Calculated properties

Formula	Symmetry	Case	Theory	Result
Ca4Bi4O8IBr3	Cm	-1% biaxial strain in the (010) plane	r2SCAN	m_h* (harmonic average over directions) 1.764 m_0; strain energy 1.493 meV/atom; average in-plane stress (σ_xx + σ_yy)/2 (tensile > 0) -0.971 GPa
SbB2NAs2	Imm2, no. 44	-	HSE06+D3(BJ)	near-Fermi-level density of states (DOS, window half-width ≈ 0.2 eV) 0.162 states/eV per atom